DFT results

Crystal, Symmetry, Theory, Formation enthalpy [eV atom⁻¹]
Ir2ZnGa, P4/mmm, SevenNet-0 (machine-learned potential), -0.31
YAuTe2, R-3m, PBEsol, -0.70
WTi5N3, P3m1, r2SCAN, -1.17
LiNi2Sb, Fm-3m, r2SCAN, -0.28
Ta2WMo, Fm-3m, RPA@r2SCAN, -0.14
Ru4NiRh3P4, P-43m, SevenNet-0 (machine-learned potential), -0.53
CoNi3Cu2In2, Fmmm, PET-OMat-S (machine-learned potential), 0.01
CaMg3, Fm-3m, r2SCAN, -0.05
BaSnSb2O8, P-3m1, SevenNet-0 (machine-learned potential), -1.58
LaIrSb, P63/mmc, optB88-vdW, -0.85
TiAu4Al, Cmmm, r2SCAN, -0.43
Ba3Ca, Fm-3m, MS2, 0.02